Computed values

We ran PBEsol+D3 on the (11-20) surface of Cl1 Cs1 F6 in R-3m, #166 (film thickness 11.4 Å) and found that its computed Eg (direct) is 2.901 eV.